Simulation summary

Formula & Space group & Case & Functional & Remark & Electron work function [eV] \\
\hline
Sc-Hf-Rh-Co compound ScHfRhCo & F-43m & (110) slab, 4.5 Å thin film & optB86b-vdW & - & 3.94 \\
AuV4AsN2 & P-6m2 & (11-20) slab, 7.5 Å thin film & WC & - & 4.15 \\
Mn3Fe & - & (0001) film, about 12 Å thick ({0001} on the underlying hexagonal axes), with Ni for the outermost Fe & r2SCAN & - & 5.00 \\
Y-Co-Sn compound Y3Co2Sn3 & C2/m & (010) slab, 6.5 Å thin film & HSE06 & - & 4.16 \\
calcium copper arsenide (CaCuAs) & P-62m & (10-10) slab, 5.8 Å thin film & r2SCAN & doubtful & 2.67 \\
ytterbium platinum germanide (YbPtGe) & Pnma & (010) slab, 8.7 Å thin film & r2SCAN+D3(BJ)-ATM & - & 3.93 \\
vanadium cobalt silicide (VCoSi) & R-3m & (11-20) slab, 7.5 Å thin film & r2SCAN & doubtful & 4.53 \\
barium indium germanide (Ba3In2Ge2) & Immm & (010) slab, 10.1 Å thin film & PBEsol & - & 2.66 \\
indium nickel antimonide (InNiSb) & F-43m & (110) slab, 8.7 Å thin film & LDA & doubtful & 4.46 \\
Hf-Mn-Au compound HfMnAu4 & P4/mmm & (101) slab, 9.6 Å thin film & BLYP & - & 4.10 \\
Ag2Cu3 & R-3m & (10-11) surface, 9.4 Å film & r2SCAN+SOC & - & 4.28 \\
hafnium cobalt silicide (Hf2CoSi2) & C2/m & (010) slab, 3.8 Å thin film & r2SCAN & - & 4.45 \\
Zr3NbS8 & R-3m & sheet, 2 layers & r2SCAN+rVV10 & - & 5.51 \\
Ir-Ni-Cu compound IrNiCu4 & P4/mmm & (110) slab, 9.2 Å thin film & HSE03 & - & 4.89 \\
Ca-Ni-In compound CaNi2In2 & C2/m & (010) slab, 9.9 Å thin film & HSE12s & - & 3.73 \\
Au-Pd-Sn compound Au2Pd3Sn2 & C2/m & (001) slab, 13.1 Å thin film & HSE06 & - & 4.55 \\
Co-Cu compound CoCu2 & P2/m & (001) slab, 18.5 Å thin film & HSEsol & - & 4.93 \\
WIr3 & - & (100) film, about 9 Å thick ({0001} on the underlying hexagonal axes) & HSE06 & - & 5.46 \\
zirconium tantalum carbide (Zr4Ta2C5) & C2/m & (010) slab, 9.7 Å thin film & LDA & - & 3.06 \\
V-Ir-In compound VIr3In2 & P4/mmm & (101) slab, 11.2 Å thin film & vdW-DF-cx & - & 4.08 \\
Heusler AlCo2Ti & Fm-3m & (110) slab, 4.1 Å thin film & PBEsol & - & 4.41 \\
Au-Ga-Sn compound Au2Ga2Sn & P6_3/mmc & (0001) slab, 12.8 Å thin film & OFR2 & - & 4.13 \\
Mo2SeTe3 & - & freestanding sheet & LDA & doubtful & 4.57 \\
zirconium tantalum germanide (Zr2TaGe6) & C222 & (001) slab, 13.9 Å thin film & r2SCAN+rVV10 & - & 3.71 \\